fivefold-coordinated site on GaF₃(011̄2), reaction GaBr* + F* + SiBr4(g) → GaBr2* + SiFBr3(g) at a top Ga atom (originally bonded to 5 F), in-plane supercell area: 2.01 nm2; ωB97M-V//r2SCAN+rVV10 (remark: not checked against measurements; a state may be metastable); reaction energy of the ligand's uptake: -0.37 eV
(101̄4) MnCl₂, reaction Mn* + Cl* + Hacnac(g) → Mn(acnac)* + HCl(g) (acnac = 4-iminopent-2-en-2-olate) at a top Mn atom (originally bonded to 5 Cl), in-plane supercell area: 1.58 nm2; RPBE//r2SCAN+rVV10 (remark: not checked against measurements); reaction energy of the ligand's uptake: 0.84 eV
(1̄11) crystal plane of beta-phase ZrF₄, as a surface, reaction Zr(OCH3)3* + F* + Si(CH3)3(OCH3)(g) → Zr(OCH3)4* + SiF(CH3)3(g) at a top Zr atom (originally bonded to 6 F), in-plane supercell area: 1.80 nm2; HSE06-D3(BJ)//r2SCAN+rVV10 (remark: not checked against measurements; a state may be metastable); reaction energy of the ligand's uptake: -0.05 eV
non-crystalline HfF₄, reaction HfH3* + F* + H2(g) → HfH4* + HF(g) at a top Hf atom (originally bonded to 6 F), in-plane supercell area: 1.39 nm2; ωB97M-V//r2SCAN+rVV10 (remark: not checked against measurements; includes a rearrangement of the surface; one site of one small amorphous model); reaction energy of the ligand's uptake: 2.09 eV
α-AlF3(01-12) at its sixfold site, reaction Al* + F* + H(Me2amd)(g) → Al(Me2amd)* + HF(g) (Me2amd = N,N'-dimethylacetamidinate) at a top Al atom (originally bonded to 6 F), 1.92 nm² cell; RPBE//r2SCAN+rVV10 (remark: not checked against measurements); reaction energy of the ligand's uptake: 0.23 eV
fluorinated monoclinic HfO2(-111), with 18.3 F per nm², reaction Hf* + F* + iPrOH(g) → Hf(OiPr)* + HF(g) at a top Hf atom (originally bonded to 6 F; already out on the surface, 6.3 Å from its lattice site), in a rebuilt form of the surface, 1.31 nm² cell; ωB97M-V//r2SCAN+rVV10 (remark: not checked against measurements; a state may be metastable; the surface has many rebuilt forms, and lower ones may exist; the surface is metastable, as it has a lower form); reaction energy of the ligand's uptake: 0.23 eV
fluorinated anatase TiO2(101), with 10.3 F per nm², reaction Ti(NMe2)3* + F* + Ga(NMe2)3(g) → Ti(NMe2)4* + GaF(NMe2)2(g) at a top Ti atom (originally bonded to 4 O and 2 F), 1.16 nm² cell; HSE06-D3(BJ)//r2SCAN+rVV10 (remark: not checked against measurements; a state may be metastable); reaction energy of the ligand's uptake: 1.21 eV
GaN(0001), with three F for every four top Ga atoms, reaction Ga(Me2amd)2* + F* + H(Me2amd)(g) → Ga(Me2amd)3* + HF(g) (Me2amd = N,N'-dimethylacetamidinate) at a top Ga atom (originally bonded to 3 N and 3 F), 1.40 nm² cell; HSE06-D3(BJ)//r2SCAN+rVV10 (remark: not checked against measurements; a state may be metastable; the polar slab has an unscreened field); reaction energy of the ligand's uptake: 0.13 eV
(110) CoF₂, reaction Co(hfac)* + F* + Hhfac(g) → Co(hfac)2* + HF(g) at a top Co atom (originally bonded to 5 F), in-plane supercell area: 1.25 nm2; RPBE//r2SCAN+rVV10 (remark: not checked against measurements; its electronic state is in doubt); reaction energy of the ligand's uptake: 1.50 eV
fluorinated (110)-oriented rutile SnO₂ with a surface fluorine concentration of 9.3 atoms nm⁻², reaction Sn* + CO(g) → Sn(CO)* at a top Sn atom (originally bonded to 5 O and 1 F), in-plane supercell area: 1.29 nm2; RPBE//r2SCAN+rVV10 (remark: not checked against measurements; a state may be metastable; sensitive to the slab's thickness); reaction energy of the ligand's uptake: 1.80 eV
CaF2(111), reaction Ca* + F* + C2H6(g) → Ca(C2H5)* + HF(g) at a top Ca atom (originally bonded to 7 F), 1.52 nm² cell; rev-vdW-DF2//r2SCAN+rVV10 (remark: not checked against measurements); reaction energy of the ligand's uptake: 3.30 eV
non-crystalline HfOF₂, reaction HfI* + F* + HI(g) → HfI2* + HF(g) at a top Hf atom (originally bonded to 6 F), in-plane supercell area: 1.39 nm2; rev-vdW-DF2//r2SCAN+rVV10 (remark: not checked against measurements; a state may be metastable; one site of one small amorphous model); reaction energy of the ligand's uptake: 0.56 eV
(110) CuCl, reaction Cu* + Cl* + iPrOH(g) → Cu(OiPr)* + HCl(g) at a top Cu atom (originally bonded to 3 Cl), in-plane supercell area: 1.60 nm2; r2SCAN+rVV10 (remark: not checked against measurements; the whole slab distorted, so it may not be the real surface); reaction energy of the ligand's uptake: 0.70 eV
(101̄4) MgCl₂, reaction Mg* + dmpe(g) → Mg(dmpe)* (dmpe = 1,2-bis(dimethylphosphino)ethane) at a top Mg atom (originally bonded to 5 Cl), in-plane supercell area: 1.56 nm2; RPBE//r2SCAN+rVV10 (remark: not checked against measurements); reaction energy of the ligand's uptake: -0.61 eV
CuCl2(001), reaction Cu(CH3COO)* + Cl* + CH3COOH(g) → Cu(CH3COO)2* + HCl(g) at a top Cu atom (originally bonded to 4 Cl), 1.67 nm² cell; rev-vdW-DF2//r2SCAN+rVV10 (remark: not checked against measurements; a lower magnetic state may exist; its electronic state is in doubt); reaction energy of the ligand's uptake: 0.53 eV
MgF2(110), reaction Mg* + PEt3(g) → Mg(PEt3)* at a top Mg atom (originally bonded to 5 F), 1.58 nm² cell; ωB97M-V//r2SCAN+rVV10 (remark: not checked against measurements); reaction energy of the ligand's uptake: -1.64 eV